DD-r2SCAN run on sapphire (Al2O3), cobalt atom occupying an aluminum lattice site, total spin moment of 0 μB in the 0 charge state and 1 μB in the -1 charge state, with a metastable structure in the -1 charge state (remark: a lower electronic state was found; such values missed their lab check) finished: relaxation energy (charge 0, from the geometry of charge -1) = 1.68 eV, Huang Rhys factor (charge 0, from the geometry of charge -1) = 23, effective phonon energy (charge 0, along the 0/-1 configuration coordinate) = 67 meV, relaxation energy (charge -1, from the geometry of charge 0) = 1.71 eV, Huang Rhys factor (charge -1, from the geometry of charge 0) = 25, effective phonon energy (charge -1, along the 0/-1 configuration coordinate) = 62 meV
DFT-r2SCAN run on baddeleyite-type HfO2, oxygen vacancy defect adjacent to a barium atom occupying a hafnium lattice site, 3-fold Hf-coordinated O site, mean distance 2.08 Å, total magnetic moment 0 μB for q = +2 and 1 μB for q = +1 (remark: one charge is never the lowest (negative U); from an extrapolated curve; such values missed their lab check) finished: relaxation energy (charge +2, from the geometry of charge +1) = 3.40 eV, relaxation energy (charge +1, from the geometry of charge +2) = 4.22 eV
DFT-HSE06 run on 4H-SiC, magnesium atom occupying a silicon lattice site adjacent to a germanium atom occupying a silicon lattice site, Si_h–Si_k site pair, M(q = -1) = 1 μ_B, M(q = -2) = 0 μ_B (remark: the pair isn't bound at some charges; such values missed their lab check) finished: relaxation energy (charge -1, from the geometry of charge -2) = 0.33 eV, Huang Rhys factor (charge -1, from the geometry of charge -2) = 5.1, effective phonon energy (charge -1, along the -1/-2 configuration coordinate) = 56 meV, relaxation energy (charge -2, from the geometry of charge -1) = 0.40 eV, Huang Rhys factor (charge -2, from the geometry of charge -1) = 5.6, effective phonon energy (charge -2, along the -1/-2 configuration coordinate) = 63 meV
DFT-r2SCAN run on GaN, nitrogen vacancy defect adjacent to a boron atom occupying a gallium lattice site, total spin moment of 1 μB in the +2 charge state and 0 μB in the +1 charge state, with a metastable structure in the +1 charge state (remark: one charge is never the lowest (negative U); from an extrapolated curve; such values missed their lab check) finished: relaxation energy (charge +2, from the geometry of charge +1) = 0.80 eV, Huang Rhys factor (charge +2, from the geometry of charge +1) = 34
DFT-HSE06 run on Si, substitutional sulfur dopant adjacent to a substitutional bismuth dopant, net spin moment: 0 μB for charge +1, 1 μB for charge 0 (remark: it has rearranged away from the named sites; such values missed their lab check) finished: relaxation energy (charge +1, from the geometry of charge 0) = 0.04 eV, Huang Rhys factor (charge +1, from the geometry of charge 0) = 1.2, effective phonon energy (charge +1, along the +1/0 configuration coordinate) = 30 meV, relaxation energy (charge 0, from the geometry of charge +1) = 0.03 eV, Huang Rhys factor (charge 0, from the geometry of charge +1) = 1.1, effective phonon energy (charge 0, along the +1/0 configuration coordinate) = 29 meV